Computed values

With DFT (PBEsol), we obtain for monoclinic InGaAl4N5As (space group Cm) a V/N of 13 Å3/atom.
With r2SCAN meta-GGA, we obtain for orthorhombic Pb2CdS3 (space group Immm) a V/N of 25 Å3/atom.